Computed values

## oxygen vacancy with incorporated hydrogen near the interface between amorphous SiO<sub>2</sub> and the amorphous InGaZnO<sub>4</sub> beneath it, 3.3 Å into the a-InGaZnO<sub>4</sub> from interface 1
HSE06 results
remark: one site in one model; includes a wider rearrangement of the stack; a lower structure may be missing; the passivant doesn't stay bonded at the defect; its depth differs with its charge; not checked against measurements
E<sub>reaction</sub> (passivation, H<sub>2</sub> reservoir) at E<sub>F</sub> = E<sub>midgap</sub> of amorphous InGaZnO<sub>4</sub>, negative for exothermic: -1.54 eV

## gaseous Nb(NtBu)Cl2, name: (tert-butylimido)dichloroniobium
ωB97M-V//ωB97X-D3(BJ) results
remark: a ground state's spin is unsure; spin-contaminated
E(anion//anion) − E(anion//neutral): -0.21 eV

## Ru on Ta's site in amorphous Ta50Si20N30, mean over sites
r2SCAN results
remark: a learned potential made the glass
QTAIM charge of Ru: -0.41 e
Ru Bader volume: 17.4 Å³
on-site magnetic moment of Ru: 0.0 μB
d<sub>min</sub>(Ru–X), X = any neighbouring atom: 2.08 angstrom

## gaseous CoCl2(NH3)⁻, triplet, in loosely held pieces, anion of: amminedichlorocobalt
ωB97X-D3(BJ) results
Hirshfeld atomic charge of Co: -0.08 e
net charge on each Cl atom from Hirshfeld population analysis: -0.44 e
Hirshfeld atomic spin population of cobalt: 1.93
Hirshfeld spin population on each Cl atom: 0.04

## β-Si3N4 (space group P63/m), As on N's site, charge -3, spin 1/2, on the N site with 3 Si at a mean 1.74 Å, about C1 symmetry, nucleus: Si with 4 N at 1.75 to 1.79 Å, 2.63 Å from the atom with the most spin
HSE06 results
remark: this charge is never the stable one
net unpaired spin inside the atomic Voronoi polyhedron: 0.031 electrons
l = 0 projected spin population in the atom's PAW sphere: 0.002 electrons
p-projected spin magnetization within the atom's PAW sphere: 0.006 electrons
atomic d spin population ρ<sub>d</sub> (PAW sphere): 0.004 electrons

## amorphous InGaZnO<sub>4</sub>, In atom (bonded to 6 O; 3.75 Å from the defect) at an O vacancy (charge 0; the missing O was bonded to 3 In and 1 Ga; nearest metals Ga at 1.8 Å, In at 2.0 Å, In at 2.3 Å, In at 2.6 Å and Ga at 3.6 Å)
LAK on r2SCAN geometries results
remark: such values missed their lab check, which had only other elements; a learned potential made the glass; it may ionize in a larger cell
¹¹⁵In NQCC (C_Q): 150 MHz

## aqueous cleavage of the Si-C bond of Si(OH)3-CH=CH2 (a cluster model of a low-k film, as made or after a plasma) by F⁻, associative pathway, 3 additional explicit waters, etchant concentration 1 mol/L
ωB97M-V/SMD//B3LYP-D4 results
remark: this method missed its lab check
electronic energy of the reactant complex relative to the isolated reactants: -60.6 kJ/mol
electronic energy ΔE of the first TS (formation of the silicon-fluorine bond) with the isolated reactants as zero: -28.5 kJ/mol
electronic energy of the adduct intermediate relative to the separated reactants: -39.6 kJ/mol
electronic energy of transition state 2, where the silicon–carbon bond breaks and 2 hydrogen transfers occur, relative to infinitely separated reactants: 74.3 kJ/mol
product complex (PC) electronic energy relative to infinitely separated reactants: -128.5 kJ/mol

## ScOs<sub>3</sub>B<sub>4</sub> (space group Cmcm), r²SCAN meta-GGA geometry, axes labelled b, c, a from longest to shortest
r2SCAN with spin–orbit coupling + Boltzmann transport with a constant mean free path results
remark: the same calculation in r2SCAN missed its lab check; the mean Hall coefficient's sign depends on the scattering that is assumed; so anisotropic that a polycrystal's value can lie far from the mean; numerically unsure, as it hardly conducts in one direction
ordinary Hall effect (OHE) coefficient in a weak a-axis magnetic field at 295 K (negative for electrons): 8.39 ×10⁻¹⁰ m³/C
ordinary R<sub>H</sub> at 295 K (H ∥ b, low-field limit, negative if electron-like): 0.597 ×10⁻¹⁰ m³/C
weak-field ordinary Hall constant at 295 K for a c-axis field (positive if hole-like): -2.21 ×10⁻¹⁰ m³/C
directionally averaged low-field Hall coefficient R<sub>0</sub> at T = 295 K: 2.26 ×10⁻¹⁰ m³/C

## fluorinated α-Al2O3(0001), with 5.1 terminal F and 5.1 bridging F per nm², band of the Al-F stretch of F bonded to Al (mixed with the motion of the slab's own bonds; 7 modes per cell), in-plane cell area of 1.4 nm²
rev-vdW-DF2 results
remark: such values missed their lab check in r2SCAN+rVV10
intensity-weighted centroid of the harmonic frequencies: 909 1/cm

## Ni(CH2CHCH2)Cp adsorbed on Al/Ni-terminated NiAl(110)
rev-vdW-DF2 results
remark: this method missed its lab check
formation energy (against Ni(CH2CHCH2)Cp(g)): -0.60 eV
formation energy (reference species: Ni(s), CH<sub>4</sub>(g), H<sub>2</sub>(g)): 9.20 eV

## Ni at the coincidence interface of Rh(111) with β-Si3N4(0001), substituting on the most open Rh site, one solute atom per 1.56 nm², matched at 25:3 surface cells, rotated by 30°, Si3N4 strained by 2% and 2%
r2SCAN results
remark: not checked against measurements; an idealized interface, with no sites tried inside the Si3N4
energy of the segregated solute minus that of the solute on a substitutional site in bulk Rh: -0.29 eV

## (101)-oriented alpha-cristobalite SiO<sub>2</sub> with 4.9 Q3 Si-OH surface sites per nm², band of the bend of OH bonded to Si (the 2nd highest in wavenumber of 3 such; one mode per cell) at the reacting site after the step O-H* + HfCp(NMe2)3 → O-Hf(C5H5)(NMe2)2* + HNMe2, in-plane cell area of 1.6 nm²
PBEsol results
remark: such values missed their lab check in r2SCAN+rVV10; the product may have lower forms
harmonic vibrational frequency: 1095 1/cm

## Al–Ge co-doped polar o-phase ZrO<sub>2</sub> (Pca2_1) with Al on 12.5% and Ge on 6.25% of cation sites, compensated by vacancies on 3.12% of O sites, relaxed lattice parameters and positions (zero stress), one Zr<sub>26</sub>Al<sub>4</sub>Ge<sub>2</sub>O<sub>62</sub> SQS, no configurational averaging
HSE06 results
remark: not checked against measurements; the polar phase is strongly distorted
calculated E<sub>g</sub> (counting any defect levels): 5.29 eV

## clean anatase TiO<sub>2</sub>(101) surface, ordered monolayer of the amine C18H39N (R-NH2 → RNH2*, R = octadecyl)
r2SCAN+rVV10 on rev-vdW-DF2 geometries results
remark: this kind of calculation missed its lab check
packing density with the lowest energy per molecule among 2.58, 3.45 and 5.17: 2.58 molecules/nm²

## Ta3 cluster adsorbed on the clean (-111) surface of monoclinic HfO<sub>2</sub>, before reaction with the surface
rev-vdW-DF2 results
remark: the same calculation in r2SCAN+rVV10 missed its lab check
energy of the heaped or upright form less the flat-lying form: 2.25 eV

## hydrogen-passivated Si(100)-2×1 surface with a single H on every dimer atom, Hf atom (in C9H24HfN3; bonded to 3 N, and to Si of the surface) of the adsorbed product of the step Si-H* + Hf(NEtMe)4 → Si-Hf(NEtMe)3* + HNEtMe, coverage = 0.85/nm2
r2SCAN on r2SCAN+rVV10 geometries results
remark: the product may have lower forms
Bader atomic charge q(Hf) in the electronic ground state: 2.15 e
QTAIM charge of Hf in the presence of the core hole, including the hole's charge: 1.99 e
Bader electron gain ΔN of the adsorbate in response to core ionization (overestimates the transferred charge): 0.43

## gas-phase dissociative ionization e⁻ + C5Me5H → C10H15 (SMILES [CH2]C1=C(C)C(C)C(C)=C1C) + H⁺ + 2 e⁻, parent molecule: pentamethylcyclopentadiene
r2SCAN-D4//ωB97X-D3(BJ) results
thermodynamic threshold (T = 0 K): 16.95 eV

## Al,Ta-codoped polar orthorhombic ZrO<sub>2</sub> (Pca2₁) with 12.5% Al and 12.5% Ta on the cation sites, relaxed lattice parameters and positions (zero stress), one Zr<sub>24</sub>Al<sub>4</sub>Ta<sub>4</sub>O<sub>64</sub> SQS, no configurational averaging
r2SCAN+rVV10 results
remark: not checked against measurements
mean optical dielectric constant: 4.90

## gas-phase reaction Hf(CH3)2Cp2 + HOSiH2OSiH2OH → Hf(OSiH2OSiH2OH)(CH3)Cp2 + CH4, path: proton relay through the neighboring OH; second reactant: a molecular model of a pair of neighbouring silanols; surface modeled: silica
PBE0-D3(BJ)//ωB97X-D3(BJ) results
remark: not checked against measurements; the direct proton transfer may be lower
Δ‡H at 298 K (singlet PES, referenced to separated reactants): 1.9 kJ/mol

## reaction Ru(Me-amd)2* → Ru(CH3NC(CH3)NCH2)(Me-amd)* + H* on Ru(10-11), Me-amd: N,N'-dimethylacetamidinate
harmonic transition-state theory on r2SCAN+rVV10//rev-vdW-DF2 results
remark: the same calculation in rev-vdW-DF2 missed its lab check on barriers
log₁₀ of the forward rate constant k<sub>f</sub> (s⁻¹) at 200 °C: 7.2
log₁₀ of the forward rate constant k<sub>f</sub> (s⁻¹) at 300 °C: 8.2
log₁₀ of the forward rate constant k<sub>f</sub> (s⁻¹) at 400 °C: 9.0
300 °C reverse rate constant per site at unit coverages, log10(k/s⁻¹): 3.1

## short-circuited capacitor of tetragonal P4mm BaTiO<sub>3</sub>(001) with Ir-terminated IrAl(001) electrodes, 17 cation planes thick, ending in BaO, CsCl-type IrAl strained to fit the film, abrupt single-domain model, at the interface that the polarization points away from
r2SCAN+rVV10 results
remark: not checked against measurements; the electrode is strained by up to 6.2%
areal number density of film O to electrode Ir contacts: 6.4 per nm²
closest O(film)···Ir(electrode) contact: 2.06 angstrom
average O(film)–Ir(electrode) contact distance: 2.06 angstrom
areal number density of film Ba to electrode Ir contacts: 31.8 per nm²
closest Ba(film)···Ir(electrode) contact: 2.80 angstrom
average Ba(film)–Ir(electrode) contact distance: 3.61 angstrom

## the reaction HCl* → Cl* + H* on Al/Rh-terminated RhAl(110)
r2SCAN+rVV10//rev-vdW-DF2 results
remark: not checked against measurements
ΔE<sub>r</sub> (each adsorbed species calculated separately): -1.77 eV

## RuCl3 + Br⁺ + 2e⁻ channel in the electron ionization of gas-phase RuCl3Br
PBE0-D3(BJ)//ωB97X-D3(BJ) results
remark: not checked against measurements; a ground state's spin is unsure
thermodynamic threshold (T = 0 K): 13.73 eV

## reactant complex of the gas-phase abstraction Ru(C2H5)Cp(CO)2 + NH2 → Ru(CH3CH)Cp(CO)2 + NH3, S = 1/2
ωB97M-V//ωB97X-D3(BJ) results
remark: not checked against measurements
enthalpy at 298 K with respect to the infinitely separated reactants: -10.0 kJ/mol